First-principles data

Cr1 F6 La1 in Fm3̄m, #225, (001) facet, 12.6 Å thick film; PET-OMat-S (machine-learned potential); surface energy: 0.5 J/m^2
Cu3 Ni4 Zn1 in I4/mmm, #139, substitutional Al impurity at the Zn site, 1 out of 4; GGA-PBEsol; energy of substitution: -1.3 eV
C1 Mo2 N3 Nb2 in P2/m, #10; HSE06 hybrid DFT; DOS within ~0.2 eV of E_F: 0.194 states/eV per atom
Ga2 S1 Si1 in I4̄2d, #122, (110) facet, 7.8 Å thick film; GGA-PBEsol; surface energy: 0.7 J/m^2